{"formula": "otherwise Br-terminated Si(001)-(2×1)", "case": "reaction GeH4(g) → GeH3* + H* (dissociative adsorption) at the two atoms of one dimer (bare Si and bare Si), 2.36 nm² cell", "xc": "RPBE//r2SCAN+rVV10", "remark": "not checked against measurements", "energy of adsorption before reaction, with negative values for bound states [eV]": 0.02, "reaction energy relative to the separated reactants [eV]": -1.63}
{"formula": "α-cristobalite SiO2(101) with 4.9 single silanols per nm²", "case": "reaction O-Hf(C5H5)2Cl* + H2O → O-Hf(C5H5)2(OH)* + HCl (co-reactant's ligand exchange; following O-H* + HfCp2Cl2 → O-Hf(C5H5)2Cl* + HCl; the grafted Hf is bonded to one O of the surface), 1.63 nm² cell", "xc": "r2SCAN+rVV10", "remark": "not checked against measurements", "energy of adsorption before reaction, with negative values for bound states [eV]": -0.71, "ΔE_rxn from the separated reactants to the separated products [eV]": 0.52, "ΔE_rxn from the separated reactants to the adsorbed products, prior to desorption [eV]": 0.32, "ΔE_des of the gaseous product [eV]": 0.19}